- bare Cu(111) surface, surface Cu atom (bonded to 9 Cu, and to Co of the adsorbate; level with the adsorbate-free surface's top heavy atom; one of 3 alike) beside the adsorbed product of the step Co(C5H5)(CO)* → Co(C5H5)* + CO* (earlier: CoCp(CO)2 dissociates at its bond to CO), coverage 1.14 × 10¹⁴ cm⁻²: r2SCAN+rVV10 (remark: may be in another magnetic state; the product may have lower forms) minimum bond distance r_min(Cu–Cu) 2.46 Å, longest Cu–Cu bond 2.60 Å, r(Cu_surf–Co_ads) 2.35 Å